{"compound": "BaSrAlTaO6", "space_group": "F-43m", "method": "r²SCAN", "remark": "doubtful: the cell and its end members may not have kept one structure", "enthalpy of mixing ΔH_mix from the Fm-3m end members Sr2AlTaO6 and Ba2AlTaO6 [meV/atom]": 8.247}